DFT results

| crystal | system | method | remark | longitudinal acoustic velocity along c (open circuit) [km/s] |
|---|---|---|---|---|
| wurtzite GaN alloyed with Mg and Zr at 16.7% and 16.7% of the cation sites, respectively | (0001) film, ε$_{xx}$ = ε$_{yy}$ = -2%, single SQS cell (Ga$_{32}$Mg$_8$Zr$_8$N$_{48}$) | LDA | not checked against measurements | 7.30 |
| wurtzite GaN doped with 8.33% La on the cation sites | (0001) film, ε$_{xx}$ = ε$_{yy}$ = -3%, single SQS cell (Ga$_{44}$La$_4$N$_{48}$) | LDA | not checked against measurements | 7.65 |
| wurtzite AlN with In on 16.7% of the cation sites | (0001) film at +1% biaxial strain, one quasi-random Al40In8N48 cell | LDA | not checked against measurements | 9.26 |
| wurtzite Zn0.67Mg0.33O with Y on 12.5% of the cation sites and compensating vacancies on 6.25% of the cation sites | stress-free, one quasi-random Zn23Mg16Y6O48 cell | LDA | not checked against measurements | 6.06 |
| wurtzite GaN alloyed with Zn and Hf at 16.7% and 16.7% of the cation sites, respectively | (0001) film, ε$_{xx}$ = ε$_{yy}$ = +2%, single SQS cell (Ga$_{32}$Zn$_8$Hf$_8$N$_{48}$) | PBEsol | not checked against measurements | 6.09 |
| wurtzite AlN alloyed with Zn and Si at 16.7% and 16.7% of the cation sites, respectively | (0001) film, ε$_{xx}$ = ε$_{yy}$ = +1%, single SQS cell (Al$_{32}$Zn$_8$Si$_8$N$_{48}$) | r²SCAN+rVV10 | not checked against measurements | 10.13 |
| wurtzite GaN with Sc on 4.17% of the cation sites | stress-free, one quasi-random Ga46Sc2N48 cell | LDA | not checked against measurements | 7.98 |
| wurtzite Al$_{0.75}$Sc$_{0.25}$N doped with 8.33% Y on the cation sites | (0001) film, ε$_{xx}$ = ε$_{yy}$ = +3%, single SQS cell (Al$_{32}$Sc$_{12}$Y$_4$N$_{48}$) | r²SCAN+rVV10 | not checked against measurements | 8.31 |
| wurtzite ZnO with Li on 25% of the cation sites and In on 25% of the cation sites | stress-free, one quasi-random Zn24Li12In12O48 cell | HSE06 | not checked against measurements | 5.03 |
| wurtzite GaN alloyed with Mg and Hf at 12.5% and 12.5% of the cation sites, respectively | no applied stress, one SQS realization with cell contents Ga$_{36}$Mg$_6$Hf$_6$N$_{48}$ | LDA | not checked against measurements | 6.75 |
| oxygen-deficient wurtzite ZnO (2.08% of O sites vacant, no charge compensation) | no external stress, supercell composition Zn$_{48}$O$_{47}$ | r²SCAN+rVV10 | not checked against measurements | 6.37 |
| wurtzite GaN with Be on 12.5% of the cation sites and Si on 12.5% of the cation sites | stress-free, one quasi-random Ga36Be6Si6N48 cell | PBEsol | not checked against measurements | 8.31 |